DFT results

When Fe2GeO4 (Fd-3m) (u: Fe 2.6) is calculated with r²SCAN+U with 2.6 eV on Fe, the oxygen evolution overpotential η is 0.59 V, the Gibbs free energy change for converting adsorbed OH to adsorbed O is 1.82 eV and the OH adsorption free energy is 0.39 eV.